Computed values

Q: What does DFT-LDA give for monoclinic Hf<sub>0.5</sub>Zr<sub>0.5</sub>O<sub>2</sub>, space group P21/c (polar-phase (001) in-plane lattice, ε<sub>∥</sub> = +2%, this phase in its lowest-energy epitaxial orientation, single quasirandom Hf<sub>16</sub>Zr<sub>16</sub>O<sub>64</sub> supercell) (remark: not checked against measurements)?
A: The pseudocubic lattice parameter, shortest axis is 5.091 angstrom, the second-longest pseudocubic lattice parameter is 5.097 angstrom and the max(a<sub>pc</sub>, b<sub>pc</sub>, c<sub>pc</sub>) is 5.302 angstrom.